At the HSE12s level, the (100) surface of BaPdGeSi2 (I4mm) (8.8 Å film) (remark: doubtful: it includes the strain energy of another functional's geometry) shows a surface energy of 0.77 J/m2.
According to LDA, pyrochlore-type indium pyrosilicate (remark: doubtful: it includes the strain energy of another functional's geometry) has a formation energy of -2.53 eV/atom.
At the BEEF-vdW level, a neutral Ga vacancy defect (site 2 of 2) in rhombohedral Mg3Ga (R-3m) (32-atom simulation cell) shows a density of states within about 0.4 eV of the Fermi level of 0.378 states/eV per atom.
At the PBEsol+DMFT level, a La dopant on an Y site in cubic YMnNi4 (F-43m) (1/4 substitution) shows a largest lasting moment of a d shell in the paramagnet of 3.880 μB and a largest instantaneous moment of a d shell of 3.973 μB.
At the r2SCAN level, Cu2SbTe3 (Cc) shows a shortest distance between two atoms of 2.535 Å.
At the r2SCAN+D3(BJ) level, ZnPSeS2 (C2/m) shows a volume of 20.9 Å³/atom.
According to r2SCAN, orthorhombic Co6CuAg (Pmm2) has a density of states within about 0.4 eV of the Fermi level of 0.719 states/eV per atom, a spin polarisation near the Fermi level of -61.74 %, a shear modulus (Hill average) of 66.72 GPa, a Young's modulus (Hill average) of 177.8 GPa, a largest spin moment on one atom of 2.041 μB and an energy of mixing from Co3Ag and Co3Cu in the Pmmn structure of 15.64 meV/atom.
At the HSE06+D3 level, a neutral Hf antisite on the Pt site in trigonal HfTiPtS6 (P3m1) (36-atom simulation cell) shows a mean outward shift of the defect site's first shell of neighbours of 0.163 Å and a largest shift of a host atom of 0.240 Å.
According to r2SCAN, BaPdBiSb (Cmcm) has a calculated band gap of 0.00 eV.
At the PBEsol level, monoclinic HfWS4 (P21) shows a volume of 17.3 Å³/atom.
At the r2SCAN level, tetragonal YLu2AlN (P4/mmm) shows a reflectance at 589 nm of 54.04 %, a refractive index at 589 nm of 3.708, an extinction coefficient at 589 nm of 3.179, a refractive index at 193 nm of 1.391 and an extinction coefficient at 193 nm of 1.676.
At the r2SCAN level, a neutral P antisite on the Nb site (site 3 of 3) in monoclinic Ta2Nb4As3P3 (C2) (36-atom cell, μi = μi(pure element)) shows a formation energy of 4.15 eV.
According to SevenNet-l3i5 (machine-learned potential), monoclinic Ir3Se2Te4 (C2/m) has a shear modulus (Hill average) of 24.27 GPa, a Young's modulus (Hill average) of 66.22 GPa, a Poisson's ratio (Hill average) of 0.364, a longitudinal speed of sound in a polycrystal of 3.374 km/s, a transverse speed of sound in a polycrystal of 1.559 km/s and an elastic Debye temperature of 183.8 K.
According to MS-B86bl, a neutral Sn vacancy defect (site 4 of 4) in monoclinic Sn4GeSi7 (Cm) (36-atom cell, μi = μi(pure element)) (remark: doubtful: it includes the strain energy of another functional's geometry) has a formation energy of 0.53 eV.
According to HISS, a two-dimensional crystal of ordered Hf0.5Ti0.5PtSe4 (remark: doubtful) has an ionization energy of 5.96 eV.
At the HSE06 level, the cubic Rb2AgRhCl6 (110) surface (Fm-3m) (d_slab = 7.0 Å) shows an ionization energy of 7.02 eV.